Computed values

Calculations on aluminum at the tin position in a sheet of ordered Sn₀.₅Ge₀.₅S (with 25% aluminum) with DFT-PBE yield a vertical distance between the top and bottom atoms of 8.112 Å, an average distance from the impurity site to the 3 nearest atoms of 2.339 Å and a relative change in area per atom of -0.399 %.